| Formula | Space group | System | Functional | Remark | Result |
|---|---|---|---|---|---|
| hydroxylated α-cristobalite SiO2(101) (single silanols, 4.9 OH/nm²) | - | band of the torsion of OH bonded to Si (one mode per cell) at the reacting site after the step O-H* + SiPh(OMe)3 → O-SiPh(OMe)2* + MeOH, 1.6 nm² surface cell | GGA-PBEsol | such values missed their lab check in r2SCAN+rVV10; another conformer than in r2SCAN+rVV10; the product may have lower forms | harmonic wavenumber 897 cm-1 |
| ZB gallium(III) arsenide | - | nearest-neighbor Cu_Ga–B_Ga pair, charge -1, Cs symmetry, local vibrational mode: the 2nd highest of 3 | PBEsol at r2SCAN's lattice | - | harmonic frequency calculated in the 64-atom host supercell with one k-point 490 cm-1 |
| HZO (HfZrO4) | Pc | nearest-neighbor La_Zr–C_O pair, polar orthorhombic phase, Hf and Zr in alternate (001) planes, charge -1, at a 4-fold site of O, C1 symmetry, local vibrational mode: the only one, an asymmetric Hf-C-Zr stretch | PBEsol at r2SCAN's lattice | its lab check passed, but had no case like this | harmonic wavenumber 843 cm-1 |
| amorphous InGaZnO4 with 6.9 OH per nm² | - | band of the bend of OH bonded to two Zn (mixed with the bend of OH bonded to Ga; bend of OH bonded to Al and Zn; the higher in wavenumber of 2 such; one mode per cell) at the reacting site after the step O-AlCl2* + H2O → O-AlCl(OH)* + HCl (earlier: AlCl3 monomer binds at O-H and loses Cl as HCl), 1.2 nm² cell | rev-vdW-DF2 | such values missed their lab check in r2SCAN+rVV10; one small patch, and a learned potential made the glass; the product may have lower forms | harmonic wavenumber 853 cm-1 |
| β-Si3N4(0001) functionalized with NH2 at 6.0/nm² and NH at 6.0/nm² | - | band of the antisymmetric N-H stretch of weakly hydrogen-bonded NH2 bonded to Si (one mode per cell) at the reacting site after the step N-H* + Si(nPr)(OMe)3 → N-Si(nPr)(OMe)2* + MeOH, 1.5 nm² surface cell | GGA-PBEsol | such values missed their lab check in r2SCAN+rVV10; the product may have lower forms | harmonic wavenumber 3502 cm-1 |
| wurtzite gallium(III) nitride | P63mc | nearest-neighbor Li_Ga–F_N pair, charge 0, Cs symmetry, local vibrational mode: the 3rd highest of 6, mostly of atoms other than the defect's Li and F, in a phonon gap | PBEsol at r2SCAN's lattice | its lab check passed, but had no case like this | harmonic frequency calculated in the 72-atom host supercell with one k-point 486 cm-1 |
| carbon (C) | Fd-3m | nearest-neighbor C_i–C_i pair, charge 0, C1 symmetry, local vibrational mode: the 3rd highest of 5 found about its light atoms, mostly of atoms other than the defect's C and C | HSE06 at r2SCAN's lattice | the defect has a further local mode, which wasn't calculated | harmonic wavenumber 1750 cm-1 |
| hexagonal La2O3 | P-3m1 | Si on La's site next to a vacancy of O, charge +3, at a 4-fold site of O, 6-fold site of O and a 4-fold site of O, C1 symmetry, local vibrational mode: the highest of 4 | RPBE at r2SCAN's lattice | its lab check passed, but had no case like this | harmonic wavenumber 821 cm-1 |
| OH-covered monoclinic HfO2(-111) (2.3 terminal OH nm⁻², 2.3 bridging OH nm⁻²) | - | band of the symmetric Mo-F stretch of F bonded to Mo (one mode per cell) at the reacting site before the step O-MoF5* + H2O → O-MoF4(OH)* + HF (earlier: MoF6 binds at O-H and loses F as HF), 1.3 nm² surface cell | r2SCAN+rVV10 | such values missed their lab check in r2SCAN+rVV10; other bonds also changed, which the equation doesn't show | harmonic wavenumber 697 cm-1; harmonic frequency with H replaced by D 696 cm-1 |
| zinc-blende ZnSe | F-43m | Al on Zn's site next to In on Zn's site, charge 0, Cs symmetry, local vibrational mode: the highest of 3, mainly a stretch of Se-Al | r2SCAN meta-GGA | - | harmonic wavenumber 338 cm-1; harmonic frequency calculated in the 64-atom host supercell with one k-point 354 cm-1 |
| C-type yttrium(III) oxide | - | nearest-neighbor V_Y–N_O pair, charge +1, C1 symmetry, local vibrational mode: the 2nd highest of 3 found about its light atoms, an asymmetric O-N-O stretch | RPBE at r2SCAN's lattice | its lab check passed, but had no case like this; the defect has a further local mode, which wasn't calculated | harmonic wavenumber 814 cm-1 |
| c-boron arsenide | - | nearest-neighbor Si_B–C_As pair, charge 0, C3v symmetry, local vibrational mode: the highest of 9 | r2SCAN meta-GGA | - | harmonic wavenumber 797 cm-1; harmonic frequency calculated in the 64-atom host supercell with one k-point 768 cm-1; harmonic vibrational wavenumber after ¹²C → ¹³C isotopic substitution of the defect's C 776 cm-1; harmonic frequency with the defect's ²⁸Si replaced by ³⁰Si 795 cm-1 |
| Ru(0001), with a quarter layer of O in hcp hollows (2×2) | - | band of the Al-C stretch of CH3 bonded to Al (mixed with the rock of CH3 bonded to Al; one mode per cell) at the reacting site after the step AlMe3 → AlMe2* + Me*, 1.0 nm² cell | r2SCAN+rVV10 | such values missed their lab check in r2SCAN+rVV10; the product may have lower forms | harmonic wavenumber 672 cm-1 |
| bixbyite indium sesquioxide | Ia-3 | nearest-neighbor Zn_In–N_O pair, charge -1, C1 symmetry, local vibrational mode: the only one, mainly a stretch of In-N | PBEsol at r2SCAN's lattice | its lab check passed, but had no case like this | harmonic wavenumber 646 cm-1 |
| alpha-quartz germanium oxide | - | nearest-neighbor Y_Ge–Si_Ge pair, charge -1, C1 symmetry, local vibrational mode: the 2nd highest of 7, in a phonon gap | r2SCAN meta-GGA | its lab check passed, but had no case like this; the structure may be metastable in r2SCAN | harmonic wavenumber 689 cm-1; harmonic frequency with the defect's ²⁸Si replaced by ³⁰Si 682 cm-1 |
| bare iridium (111) substrate | - | band of the bend of IrH bonded to 9 Ir (the lower in wavenumber of 2 such; one mode per cell) at the reacting site before the step Br* + H* → HBr (earlier: HBr dissociates at a bond to H), 1.0 nm² surface cell | GGA-PBEsol | such values missed their lab check in r2SCAN+rVV10 | harmonic wavenumber 385 cm-1 |